transition-state theory on RPBE//r2SCAN+rVV10 run on amorphous-phase Al2O3, θ(F) = 7.2 nm⁻², ligand transfer F* + SiBr4 → Br* + SiFBr3, which hands Br to a top Al atom (originally bonded to 2 O and 2 F), 1.11 nm² supercell (remark: r2SCAN+rVV10 missed its lab check on barriers; one patch of a glass that a learned potential made; the surface is metastable, as it has a lower form) finished: log10 of the gas-surface reaction rate per open site in s⁻¹ at 1 Torr and 150 °C, gas phase as the initial state = -11.4, log10 of the gas-surface reaction rate per open site in s⁻¹ at 1 Torr and 250 °C, gas phase as the initial state = -9.1, log10 of the gas-surface reaction rate per open site in s⁻¹ at 1 Torr and 350 °C, gas phase as the initial state = -7.6